Calculated properties

Q: What does DFT-PBEsol give for Bi at a Σ = 19 (116)[1-10] symmetric tilt GB in body-centred cubic Mo (one solute atom per 0.61 nm²) (remark: only its sign in r2SCAN was checked against measurements)?
A: The Δ(2γ_int) per solute atom in the Rice-Wang model, solute in the as-cleaved position (negative = embrittling) is -1.66 eV.